{"compound": "amorphous-phase InGaZnO4", "system": "O atom (neighbours Ga at 1.89 Å (which has 4 O), Ga at 1.92 Å (4 O), In at 2.20 Å (5 O), Zn at 2.20 Å (5 O); 2.54 Å from the defect) at an O vacancy (charge +2; the missing O was bonded to 3 In and 1 Ga; nearest metals Ga at 2.2 Å, In at 2.2 Å, In at 2.3 Å, In at 2.6 Å and Ga at 3.4 Å)", "method": "r2SCAN with half a core hole", "remark": "such values missed their lab check; a learned potential made the glass", "ΔE_onset (O K-edge XAS, relative to the same atom without the defect) [eV]": -0.13, "ΔE_centroid (O K-edge XAS, relative to the same atom without the defect) [eV]": -0.21}